## Al(CH₃)F adsorbate on Ru(0001)
rev-vdW-DF2 results
remark: some starts fell apart, so it may be short-lived
net charge of the adsorbed species by Bader analysis: 0.72 e
Δφ on adsorption at 1.02 nm² per adsorbate: 0.19 eV
harmonic ν_max of the adsorbate: 2968 1/cm

## trimethyl(pyrrolidino)silane adsorbed on Co(0001), with a full layer of H in fcc hollows, undissociated, 1.19 molecules/nm²
r2SCAN+rVV10 results
net charge of the adsorbed species by Bader partitioning: 0.01 e
adsorption-induced work function change: -0.44 eV
absolute Hirshfeld spin moment of the adsorbate: 0.01 Bohr magnetons

## SiMe3(OEt) adsorbed on TiN(111), with a full layer of O in the places of the next N, and H on one O in three, undissociated, 1.08 molecules/nm²
r2SCAN+rVV10 results
remark: an idealized termination
net charge of the adsorbed species by Bader partitioning: 0.04 e
adsorption-induced work function change: -0.33 eV

## CH₂CH(CH)O adsorbate on Mo(321)
rev-vdW-DF2 results
net charge of the adsorbed species by Bader analysis: -1.75 e
Δφ on adsorption at 1.11 nm² per adsorbate: -0.33 eV
harmonic ν_max of the adsorbate: 2946 1/cm

## Rh(cyclo[C(CHCH3)CHCHCHCH])(chd) adsorbed on Rh(211), chd: 1,3-cyclohexadiene
rev-vdW-DF2 results
remark: some starts fell apart, so it may be short-lived
net charge of the adsorbed species by Bader analysis: -0.24 e
Δφ on adsorption at 1.78 nm² per adsorbate: -0.86 eV
harmonic ν_max of the adsorbate: 3108 1/cm

## CF4 adsorbed on Si0.5Ge0.5(100)-(2×1), with one Cl on each dimer atom, coverage 0.82 per nm², intact
r2SCAN+rVV10 results
remark: one random arrangement of the alloy
net charge of the adsorbed species by Bader partitioning: -0.01 e
adsorption-induced vacuum level shift: -0.01 eV

## C₂H₄(ads) on Zn-precovered Ir(111) with an Zn areal density of 9.7 × 10^14 cm⁻², surface cell area 1.03 nm²
rev-vdW-DF2 results
net charge of the adsorbed species by Bader analysis: -0.25 e
work function change upon adsorption, ΔΦ: -0.03 eV
harmonic ν_max of the adsorbate: 2986 1/cm

## SiH3SiH2 adsorbed on Si-terminated TaSi2(10-12) precovered with 9.2 Cl per nm², 1.53 nm² cell
rev-vdW-DF2 results
remark: the surface itself rearranges; the layer rearranges into a higher form than its reference, and a lower one may exist; may include a further rebuilding of the surface; the layer is metastable
net charge of the adsorbed species by Bader analysis: 0.34 e
work function change upon adsorption, ΔΦ: -0.36 eV
harmonic ν_max of the adsorbate: 2185 1/cm